Simulation summary

Task: estimate the r2SCAN meta-GGA result for a (101)-oriented surface of Ba-Mg-In-Ga compound BaMg2InGa (I4mm) (terminated by a half layer of Ba over Mg).
Answer: mean surface energy 0.81 J/m² and mean tensile surface stress averaged over directions 0.4 N/m

Task: estimate the r2SCAN+rVV10 with HSE06 band edges result for an aluminum-on-copper antisite in Cu2Al2Te3Se (C2) (at the chemical potential limit most favorable to the defect) (remark: further charges may be stable).
Answer: formation energy with Fermi level in mid gap 2.28 eV